Simulation summary

Crystal, Case, Theory, Remark, Result
gaseous HfEt(NMe2)2⁺, "rearranged, cation of: bis(dimethylamido)(ethyl)hafnium", ωB97M-V//ωB97X-D3(BJ), -, ground-state spin multiplicity 1
amorphous-phase InGaZnO4, "Zn atom (neighbours O at 1.99, 1.99 and 2.00 Å; H at 1.59 Å; nearest metal Zn at 2.69 Å; 1.59 Å from the defect) at an O vacancy holding two H (charge 0; as two H on metals; the missing O was bonded to 1 Ga and 3 Zn; nearest metals Zn at 1.7 Å, Zn at 1.9 Å, Zn at 2.5 Å, Ga at 3.1 Å and In at 3.4 Å)", r²SCAN, not checked against measurements; a learned potential made the glass; with the core hole its sign may differ, initial-state Zn 1s binding-energy shift (relative to its element's mean in the defect-free film) 0.66 eV; initial-state Zn 1s binding-energy shift (relative to the same atom without the defect) 0.47 eV
AlN(10-10) surface with each top-layer Al capped by one NH2 and each top-layer N by one H, "band of the C-H stretch of CH2 bonded to C and N (the 3rd highest in wavenumber of 3 such; 4 modes per cell) at the reacting site after the step N-H* + Hf(NEtMe)4 → N-Hf(NEtMe)3* + HNEtMe, 0.9 nm² per periodic cell", r2SCAN+rVV10, noisy force constants; the product may have lower forms, harmonic wavenumber of the band's lowest mode 2857 cm-1; harmonic wavenumber of the band's highest mode 2933 cm-1; harmonic wavenumber (as seen by a field normal to the surface) 2908 cm-1; harmonic wavenumber (as seen by a field parallel to the surface) 2891 cm-1
amorphous HfO2 with 6.7×10¹⁴ OH/cm², "butanoic acid adsorbed, 1.19 nm² supercell, gas pressure 10 Pa", transition-state theory on optB88-vdW//r2SCAN+rVV10, not checked against measurements; one patch of a glass that a learned potential made, "log10 of the equilibrium fractional coverage by the intact molecule, ignoring reactions (250 °C) -0.2"
"SiCl4/PtSi(011), Si-terminated, axes b < a < c", -, RPBE//rev-vdW-DF2, the same calculation in rev-vdW-DF2 missed its lab check, "adsorption energy (negative if bound) 0.24 eV; formation energy (against HCl(g), SiH4(g) and H2(g)) -2.51 eV"
•N≡Ga2Al center near the Si3N4 interface with polar Al0.25Ga0.75N surfaces, "1.0 Å into the Al0.25Ga0.75N from interface 2, the N face, (000-1), of Al0.25Ga0.75N against Si3N4, total charge +1, reaction: N-H + H on an anion → bare N + H2", HSE, "one path at one site in one model; the bonds that change differ from those named; the H2 is bound to the site; a doubtful saddle; no saddle lies above both ends; more than one step, with one saddle converged; the path dips below its start; a lower spin state wasn't relaxed; not checked against measurements", forward barrier 4.68 eV
first transition state in the aqueous cleavage of the B-F bond of [B(OH)3-F]⁻ by water, "3 further explicit waters, in pure water, dissociative path; at this point: B-F breaks", ωB97M-V/SMD//B3LYP-D4, -, B-F Wiberg bond order (bond to the leaving group) 0.27; intrinsic atomic orbital charge on the central B 0.93 e; intrinsic atomic orbital charge on the leaving F -0.63 e
antipolar orthorhombic Pbca HfO2 with a titanium cation fraction of 6.25%, "on a (111) polar-phase template at -1% epitaxial strain, in its own energetically favored orientation, one Hf30Ti2O64 quasirandom configuration", r²SCAN, not checked against measurements, energy relative to the polar Pca21 film -17.9 meV per formula unit